ScLi₂Sb (P4/mmm) by PET-OMAD-S (machine-learned potential) => formation energy -0.55 eV/atom